With rev-vdW-DF2, we obtain for Lu2Au2SnGe [P3m1] (1 + 1 superlattice) an enthalpy of formation of -0.74 eV per atom. Calculations on Ti4Si2PbGe [Pmmm] (1/1 SL) with PBE (remark: doubtful: the cell's symmetry or starting geometry may have kept it from a lower structure) yield an enthalpy of formation of -0.25 eV per atom. With MACE-MPA-0 (machine-learned potential), we obtain for Ag2TaNbO6 [R-3] (1/1 SL) a G_Hill of 69.84 GPa, a Young's modulus (Voigt–Reuss–Hill average) of 183.5 GPa, a maximum zone-centre vibrational frequency of the computational cell of 867.5 cm-1, a Poisson's ratio (Hill) of 0.314, a polycrystalline longitudinal elastic wave velocity v_l of 5.765 km/s and a polycrystalline shear wave velocity of 3.003 km/s. With LDA, we obtain for ordered Zr0.5Ti0.5S2 [P-3m1] a bulk modulus K of 48 GPa. With PBE, we obtain for MnCoPtNi [P4/mmm] a mean atomic volume of 12.6 Å³/atom. Calculations on a sheet of VSSe with PBE+D3(BJ) (remark: doubtful) yield a calculated electronic band gap of 0.00 eV. Calculations on a sheet of WS2 with LDA yield an electron affinity of 3.95 eV. Calculations on TiTaWVC2 [Pm] (2/2 SL) with PET-MAD-S 1.6 (machine-learned potential) yield a mean atomic volume of 12.4 Å³/atom.